HgK₂O₂ (I4/mmm) / HSE06 / theoretical band gap Eg: 3.49 eV
SnCaBr₄ (Pmc2₁) / r2SCAN+rVV10 / net spin moment: 0.00 μB per atom
PbSbF5 (Amm2) / r2SCAN with spin-orbit coupling / r2SCAN spin splitting at the valence band maximum: 0.000 meV / valence-band-edge Rashba constant calculated with r²SCAN: 0.04 eV Å / r2SCAN spin splitting at the conduction band minimum: 337 meV / valley splitting energy at the top of the valence band with the r2SCAN meta-GGA: 0.000 meV
TaCuCs₂S₄ (C2) / HSE06 / theoretical direct gap Eg^dir: 3.43 eV
Fe₂O₃ (P1̄) / r2SCAN+U / ρ_calc: 4.84 g/cm³ / ΔE vs. competing phases: 68 meV per atom [experiment: Fe2O3 (rhombohedral, R-3c): density 5.2749 g/cm³ (300 K)]
Na2NiTiO4 (Pmma) / r2SCAN / largest atomic magnetic moment: 1.59 μB / magnetisation μ0M: 0.00 T / energetic preference for ferromagnetism over the lowest-lying alternative ordering: -60 meV per magnetic atom
Bi₃Eu₄ (I4̄3d) / r2SCAN+rVV10 / ρ_calc: 8.68 g/cm³ / ΔE vs. competing phases: -42 meV per atom / atomization energy per atom: 3.60 eV/atom / density of states at the Fermi energy: 1.23 per eV per atom
Cs2In2ClF5 (I4mm) / r2SCAN+rVV10 / formation energy from the elements: -2.58 eV/atom
Na₂AcCmPo₄ (I4̄m2) / the free ion's multiplets / effective magnetic moment of the free f ion at 300 K: 7.7 μB
TcInSr₂O₆ (P4/m) / r2SCAN / ρ_calc: 6.12 g/cm³ / ΔE vs. competing phases: 32 meV per atom / atomization energy per atom: 5.28 eV/atom
La2MgGeO6 (R-3) / HSE06 / theoretical band gap Eg: 5.99 eV
Si2B2O7 (C2) / r2SCAN / theoretical band gap Eg: 7.07 eV